Computed values

formula; symmetry; theory; result
Sc2PdGa2; P4/mbm, No. 127; r2SCAN; "interband ε2 at 0.5 eV 28; interband ε2 at 0.75 eV 43; interband ε2 at 1 eV 40; interband ε2 at 1.25 eV 22; interband ε2 at 1.5 eV 18; interband ε2 at 2 eV 20"
TaNiIrZn; I-4m2; r2SCAN; calculated band gap 0.0 eV
La2YRh4Ga3; P-4m2, No. 115; r2SCAN; "electric field gradient Vzz at La -4.54 ×10²¹ V/m²; La quadrupolar asymmetry parameter ηQ 0.44; La NQCC (absolute value) 22.6 MHz; La NQR frequency ν_NQR (highest line) 4.75 MHz; electric field gradient Vzz at Y 7.83 ×10²¹ V/m²; Y quadrupolar asymmetry parameter ηQ 0.00"
SrCuOSe; P63mc; r2SCAN; "ρ × λ (worst axis) 136 ×10⁻¹⁶ Ω m²; transport spin polarisation -39 %"
LiBa3Pu2O9; P1; r2SCAN+U; magnetic moment per atom 0.0 μB per atom
CuSbSe3; Cmc21; r2SCAN+rVV10; "avg. Bader vol. (Cu) 14.6 Å3; avg. Bader vol. (Sb) 20.3 Å3; avg. Bader vol. (Se) 28.4 Å3"
SrHfN2; I-42d, No. 122; r2SCAN; "electron effective mass for density of states calculations 0.43 m_0; conduction band effective density of states Nc at 300 K 7e+18 per cm³; gap to the next-higher conduction band 0.82 eV; effective mass of holes 1.5 m_0; density of states effective mass of holes 4.8 m_0; effective density of states in the valence band at 300 K 2.6e+20 per cm³"
RbK2UF6; R3, No. 146; r2SCAN+U; "electron effective mass for density of states calculations 0.39 m_0; conduction band effective density of states Nc at 300 K 6.2e+18 per cm³; energy distance to the next-lowest conduction band with the same spin orientation 1.88 eV; separation between the spin-up and spin-down conduction band minima 0.09 eV; density of states effective mass of holes 45 m_0; effective density of states in the valence band at 300 K 7.5e+21 per cm³"
SrPtSb; I41md, No. 109; r2SCAN+rVV10; "plasma energy 3.66 eV; √⟨v_F²⟩ 6.25 ×10⁵ m/s; interconnect figure of merit ρλ 23.2 ×10⁻¹⁶ Ω m²; smallest principal plasma frequency 3.37 eV; highest plasma frequency ωp in any direction 3.80 eV; electrical resistivity times electron mean free path (ρ·λ) for transport along the best axis 20.8 ×10⁻¹⁶ Ω m²"
Sr3Pd4Ga2; C2/m, No. 12; r2SCAN; "stiffness matrix element C11 82.8 GPa; stiffness matrix element C12 42.0 GPa; stiffness matrix element C13 40.5 GPa; stiffness matrix element C22 120 GPa; stiffness matrix element C23 54.8 GPa; stiffness matrix element C33 93.9 GPa"
LaNi9Ge2; I41/amd, No. 141; r2SCAN; "color coordinate L* 84; CIE a* -1; b* value 5; colour coordinate C* (CIELAB) 5"
C16H9ClF3N3O2; Pc, No. 7; r2SCAN+rVV10; "C 2p PDOS per atom integrated over occupied states 2.6; band center ε_2p − E_VBM of occupied C states -4.92 eV; H 1s PDOS per atom integrated over occupied states 0.7; band center ε_1s − E_VBM of occupied H states -5.81 eV; O 2p PDOS per atom integrated over occupied states 4.2; band center ε_2p − E_VBM of occupied O states -4.24 eV"
InSnF3; Cm, No. 8; r2SCAN+rVV10; "density of states effective mass of holes 0.90 m_0; effective density of states in the valence band at 300 K 2.1e+19 per cm³"
Y2CTe; P63/mmc; r2SCAN; "Bader partial charge averaged over Y sites 1.82 e; Bader partial charge averaged over C sites -2.31 e; Bader partial charge averaged over Te sites -1.32 e"
Ni2CuAl3; P4/mmm, No. 123; r2SCAN; "unscreened Drude ħω_p 6.58 eV; smallest principal Drude plasma energy ħω_p 5.67 eV; first (lowest) plasmon energy 17.58 eV; solar absorptance αs (opaque) 37 %; visible light transmission (VLT) through a 10 nm film 20 %; spectral width of the hyperbolic regime 0.00 eV"
NaIrCl6; C2/c, No. 15; r2SCAN+rVV10; formation energy per atom -1.0 eV per atom